Computed values

At the ωB97M-V//r2SCAN+rVV10 level, the reaction [C6H6N]* + HfCp(OMe)3 → OMe* + [C6H6N]Hf(C5H5)(OMe)2 (HfCp(OMe)3 = (cyclopentadienyl)trimethoxohafnium) at a full inhibitor layer of aniline (bound by aniline + OH* → C6H6N* + H2O; 4.2 per nm²) on amorphous HfO2 with 6.7 OH per nm² (1.19 nm² cell) (remark: not checked against measurements; one patch of a glass that a learned potential made) shows an apparent activation energy relative to the separated reactants of 0.54 eV, a transition-state energy relative to the adsorbed state of 1.35 eV, a ΔE_r for forming the adsorbed products from the non-interacting reactants of -0.85 eV and a net reaction energy with reactants and products at infinite separation of 0.01 eV.
At the transition-state theory on optB88-vdW//r2SCAN+rVV10 level, MoCl5 adsorbed on a full inhibitor layer of ethanethiol (bound by EtSH → C2H5S* + ½ H2; 5.0 per nm²) on bare TiN(100) (1.78 nm² cell, gas at 10 Pa) (remark: not checked against measurements; its electronic state is in doubt; the adsorbed precursor is ionized, so this holds only at about one per cell; with estimated vibrations) shows a log10 of the equilibrium fractional coverage by the intact molecule at 400 °C, ignoring reactions of -6.5.
At the transition-state theory on r2SCAN+rVV10 level, the reaction Mo(cht)(CO)3 → Mo(cht)(CO)2* + CO* (Mo(cht)(CO)3 = tricarbonyl(cycloheptatriene)molybdenum) at a full inhibitor layer of butanal (bound by butanal → C4H7O* + ½ H2; 4.0 per nm²) on bare tungsten(110) (at a gas pressure of 10 Pa, in a 1.48 nm² simulation cell) (remark: not checked against measurements; from a constrained structure, not a true saddle; the inhibitors move aside, over an unknown barrier; with estimated vibrations) shows an Arrhenius activation energy of the surface reaction starting from the adsorbed state at 250 °C of 1.48 eV, a log10 of the first-order pre-exponential factor for reaction of the adsorbed species in s⁻¹ at 250 °C of 9.7, a decadic logarithm of the rate coefficient in s⁻¹ for reaction out of the adsorbed state at 250 °C of -4.5, a log10 of the backward rate constant (s⁻¹) at 250 °C of -0.9 and a lg(r_f / s⁻¹) per site, reverse reaction excluded, T = 250 °C of -13.9.
According to r2SCAN+rVV10, the reaction O-[C3H9Si]* + HfCl4 → O-HfCl3* + [C3H9Si]Cl at a full inhibitor layer of (dimethylamino)trimethylsilane (bound by SiMe3(NMe2) → SiC3H9* + C2H6N*; 0.7 per nm²) on amorphous SiO2 after drying, with exposed, strained Si and a free OH coverage of 1.4 per nm² (surface cell area 1.45 nm²) (remark: one patch of a glass that a learned potential made; the slab has a lower form) has a reacting Si-Cl distance at the transition state of 2.68 Å, a reacting Hf-O distance at the transition state of 2.10 Å, a reacting Si-O distance at the transition state of 2.19 Å and a reacting Hf-Cl distance at the transition state of 2.50 Å.